Calculated properties

We ran r²SCAN on monoclinic WRuB (C2/m) and found that its average volume per atom is 11.6 Å^3/atom. When cubic Nb₂CrFe (Fm3̄m) is calculated with r²SCAN, the bare intraband plasma frequency ħω_p is 3.91 eV, the first (lowest) plasmon energy is 11.23 eV, the plasmonic figure of merit −ε′/ε″ at 633 nm is 0.17, the solar absorptance α_s (opaque) is 35 %, the light transmittance τ_v of a 10 nm layer is 12 % and the average interband ε₂ between 800 and 2500 nm is 55. When monoclinic Ca₂ZrVO₆ (P2₁/c) is calculated with r²SCAN+U, the ⟨V_Bader⟩(Ca) is 11.5 Å3, the ⟨V_Bader⟩(Zr) is 9.8 Å3, the ⟨V_Bader⟩(V) is 6.8 Å3 and the ⟨V_Bader⟩(O) is 13.1 Å3. When cubic La₄RhAl (F4̄3m) is calculated with r²SCAN, the E_form is -0.47 eV/atom. When triclinic C₁₆H₁₃NO₃S (P1̄) is calculated with r²SCAN+rVV10, the ⟨V_Bader⟩(C) is 10.4 Å3, the ⟨V_Bader⟩(H) is 6.2 Å3, the ⟨V_Bader⟩(O) is 17.3 Å3, the ⟨V_Bader⟩(N) is 15.7 Å3 and the ⟨V_Bader⟩(S) is 5.8 Å3. We ran r²SCAN on orthorhombic Mg₅AuGa₂ (Pbam) and found that its Mg–Au nearest-neighbor distance is 2.73 angstrom and its Mg–Ga nearest-neighbor distance is 2.83 angstrom. When tetragonal SrNi₄Al₈ (I4/mmm) is calculated with r²SCAN, the volume-normalized absorption cross section of a small nanosphere in water (400–700 nm) is 12 μm²/μm³ and the volume-normalized absorption cross section of a small nanosphere in water (700–1350 nm) is 5.7 μm²/μm³. We ran r²SCAN+rVV10 on triclinic C₁₆H₁₆N₂OS (P1̄) and found that its hull distance is 155 meV per atom, its cohesive energy of the solid is 5.00 eV/atom and its density ρ is 1.35 g/cm^3. We ran r²SCAN+rVV10 on C12H32N2O9 (C2) and found that its bulk modulus B is 17 GPa. We ran r²SCAN on Rh2NbIn (Fm-3m) and found that its volume magnetization μ_0M is 0.20 T and its spin polarisation at the Fermi level is 10 %. When D022 tantalum trialuminide (I4/mmm) is calculated with r²SCAN, the real part of the dielectric constant at a wavelength of 633 nm is 21 and the imaginary dielectric function ε_2(633 nm) is 32. When monoclinic Li₃AgHg (C2/c) is calculated with r²SCAN, the bare intraband plasma frequency ħω_p is 6.43 eV, the minimum Drude plasma frequency over polarization directions is 5.74 eV, the first (lowest) plasmon energy is 7.41 eV, the plasmonic figure of merit −ε′/ε″ at 633 nm is 1.6, the solar absorptance α_s (opaque) is 19 % and the light transmittance τ_v of a 10 nm layer is 40 %. When monoclinic Na₂VCl₅ (C2/m) is calculated with r²SCAN+U+rVV10, the net magnetization is 0.00 μ_B/atom. When Ti2Mn3Al (P63/mmc) is calculated with r²SCAN, the logarithmic derivative of the magnetic moment with respect to volume is 2.15 and the bulk modulus −V(∂P/∂V) is 75.8 GPa. We ran r²SCAN on tetragonal Nb₄WMo₃ (P4/mmm) and found that its Nb 4d PDOS at E_F (states/eV/Nb atom) is 0.39, its W 5d PDOS at E_F (states/eV/W atom) is 0.51 and its Mo 4d PDOS at E_F (states/eV/Mo atom) is 0.51. When monoclinic Ca₄Ni₃(CN)₂C (C2/m) is calculated with r²SCAN, the 3d orbital population per Ni atom (occupied states) is 8.7, the centroid of the occupied Ni 3d PDOS (E_F = 0) is -2.53 eV, the 2p orbital population per C atom (occupied states) is 3.3, the centroid of the occupied C 2p PDOS (E_F = 0) is -5.36 eV, the 2p orbital population per N atom (occupied states) is 4.2 and the centroid of the occupied N 2p PDOS (E_F = 0) is -6.05 eV. We ran r²SCAN+rVV10 on rhombohedral Cs₄HgSb₂ (R3̄m) and found that its m_n* parallel to the (001) plane is 0.33 m_e and its electron effective mass along the c axis is 0.27 m_e. We ran r²SCAN on Pa2F9 (I-43m) and found that its ⟨V_Bader⟩(Pa) is 14.6 Å3 and its ⟨V_Bader⟩(F) is 13.4 Å3. We ran r²SCAN+U+rVV10 on monoclinic NiIBr₄ (C2/c) and found that its Ni–Br nearest-neighbor distance is 2.49 angstrom and its I–Br nearest-neighbor distance is 2.65 angstrom. When NH4F (P63mc) is calculated with r²SCAN+rVV10, the 2p orbital population per N atom (occupied states) is 4.3, the mean energy of the filled nitrogen 2p states measured from the valence band edge is -4.81 eV, the 1s orbital population per H atom (occupied states) is 0.4, the mean energy of the filled hydrogen 1s states measured from the valence band edge is -5.10 eV, the 2p orbital population per F atom (occupied states) is 5.7 and the mean energy of the filled fluorine 2p states measured from the valence band edge is -0.41 eV. When orthorhombic ZrTiCo₁₁ (Imm2) is calculated with r²SCAN, the principal EFG component V_zz at the Zr site is -1.46 ×10²¹ V/m², the quadrupole asymmetry parameter for zirconium is 0.26, the magnitude of C_Q(Zr) is 6.23 MHz, the highest NQR transition frequency for Zr is 1.85 MHz, the principal EFG component V_zz at the Ti site is -2.54 ×10²¹ V/m² and the quadrupole asymmetry parameter for titanium is 0.56. We ran r²SCAN+U on trigonal NaLiNpBr₆ (P3̄1c) and found that its site-resolved magnetic moment (Np) is 2.99 μB. When TlIF4 (C2/c) is calculated with r²SCAN, the effective mass of conduction electrons along a direction inclined 15° to the reciprocal lattice vector a* is 0.78 m_e, the electron effective mass m_e* along the b direction is 1.0 m_e and the m_e* (15° from [001]) is 2.1 m_e. We ran r²SCAN+rVV10 on orthorhombic zirconium tritelluride (Cmcm) and found that its 4d orbital population per Zr atom (occupied states) is 3.0, its centroid of the occupied Zr 4d PDOS (E_F = 0) is -2.38 eV, its 5s orbital population per Te atom (occupied states) is 1.8, its centroid of the occupied Te 5s PDOS (E_F = 0) is -11.10 eV, its 5p orbital population per Te atom (occupied states) is 4.2 and its centroid of the occupied Te 5p PDOS (E_F = 0) is -2.72 eV.